formula  space group  theory  net spin moment [μB per atom]
Ag2 Rb1 S4 V1  Ama2, no. 40  r2SCAN+rVV10  0.00
Ta17 Zn5  P2/m, no. 10  PBEsol  0.00